When Hf2SSe2Te in P3m1 is calculated with PBE+D3(BJ) (remark: doubtful), the near-Fermi-level density of states (DOS, window half-width ≈ 0.4 eV) is 0.192 states/eV per atom.

When CaSr in Pmma is calculated with PBEsol, the near-Fermi-level density of states (DOS, window half-width ≈ 0.4 eV) is 1.353 states/eV per atom and the enthalpy of mixing ΔH_mix with respect to pure P63/mmc strontium and P63/mmc calcium is 10.80 meV/atom.

When cubic Laves phase Fe2Hf is calculated with r2SCAN, the near-Fermi-level density of states (DOS, window half-width ≈ 0.4 eV) is 0.466 states/eV per atom, the electron spin polarization in an energy window around E_F is -0.98 % and the largest on-site spin moment is 2.425 μB.

We ran PBEsol on a Sb atom occupying a Se lattice site (site 2 of 3) in Cu2SSe in P3m1 (x_Sb = 16.7%) and found that its near-Fermi-level density of states (DOS, window half-width ≈ 0.4 eV) is 0.328 states/eV per atom.

When a Mo atom occupying a Ti lattice site in TiHf2C3 in P2/m (sublattice concentration 1/4) is calculated with PBE, the near-Fermi-level density of states (DOS, window half-width ≈ 0.4 eV) is 0.229 states/eV per atom.

We ran LDA on Pd2BaAs2 in P4/mmm and found that its near-Fermi-level density of states (DOS, window half-width ≈ 0.4 eV) is 0.560 states/eV per atom.

When an In atom occupying a Ta lattice site in MoTaS3Te in P3m1 (sublattice concentration 1/4) is calculated with r²SCAN+D3(BJ)-ATM, the near-Fermi-level density of states (DOS, window half-width ≈ 0.4 eV) is 0.194 states/eV per atom.

When a neutral interstitial O atom in WNbS2Se2 in P-6m2 (supercell of 24 atoms) is calculated with PBE+D3(BJ) (remark: doubtful), the near-Fermi-level density of states (DOS, window half-width ≈ 0.4 eV) is 0.468 states/eV per atom.

When rock-salt zirconium mononitride is calculated with LDA, the near-Fermi-level density of states (DOS, window half-width ≈ 0.4 eV) is 0.322 states/eV per atom.

When a neutral Ta-on-Hf antisite in HfTa2C3 in I4/mmm (30-atom cell) is calculated with r2SCAN, the near-Fermi-level density of states (DOS, window half-width ≈ 0.4 eV) is 0.283 states/eV per atom.

When P substituting for S (site 4 of 4) in Sn2S2SeTe in P1 (1 in 8) is calculated with optB88-vdW, the near-Fermi-level density of states (DOS, window half-width ≈ 0.4 eV) is 0.272 states/eV per atom.

We ran optB88-vdW on a neutral vacant W site in WNbSe4 in P-6m2 (supercell of 24 atoms) (remark: doubtful) and found that its near-Fermi-level density of states (DOS, window half-width ≈ 0.4 eV) is 0.756 states/eV per atom.